According to DD-PBE0 on HSE06 geometries, a substitutional fluorine impurity at the oxygen site next to a substitutional zirconium impurity at the lanthanum site in hexagonal lanthanum oxide (P-3m1) (charge -1, spin 1/2, on the O site with 6 La at a mean 2.73 Å, about C1 symmetry, nucleus: La with 6 O at 2.35 to 2.93 Å and 1 F at 2.77 Å, with the most spin) (remark: the cell is far too small for this state; the isotropic part lacks core polarization) has a ¹³⁹La isotropic hyperfine coupling constant of 30.8 MHz and a b(¹³⁹La) (A∥ = a_iso + 2b) of 8.48 MHz.
According to r2SCAN on HSE06 geometries, La on Zr's site next to Si on Hf's site in HfZrO4 (Pc) (polar orthorhombic phase, Hf and Zr in alternate (001) planes, charge 0, spin 1/2, about C1 symmetry, nucleus: La with 8 O at 2.31 to 2.72 Å, part of the defect, 4.41 Å from the atom with the most spin) (remark: a lower, rearranged state exists; the isotropic part lacks core polarization) has a ¹³⁹La isotropic hyperfine coupling constant of -0.44 MHz and a b(¹³⁹La) (A∥ = a_iso + 2b) of 0.38 MHz.